First-principles data

Cu2ZnO4 (copper zinc oxide) (space group R3m), V_Cu^0 (6-fold site), 28-atom simulation cell, with respect to the elemental phases; r²SCAN+rVV10; formation energy 4.51 eV
δ′-Ti2N (space group I41/amd), W substituting for Ti, 1 in 20; r2SCAN; unit-cell edge length a 4.133 angstrom; unit cell dimension c 8.804 angstrom; mean dopant-site bond length (CN = 3) 2.100 angstrom; per-atom volume change ΔV/V_0 -0.321 %